Calculated properties

Mo$_7$CrN$_8$ (space group #156) ((0001) biaxial strain, ε = +2.4%) was studied in DFT-PBEsol (remark: doubtful: the average over energy may be far from the value at the Fermi level itself, and can even change the other way), where its density of states N(E) averaged over approximately E$_F$ ± 0.4 eV equals 0.425 states/eV per atom.